DFT results

GaNbO4 [C2/m, no. 12] was studied in DFT (r2SCAN), where its minimum distance from Ga to any other atom equals 1.894 Å.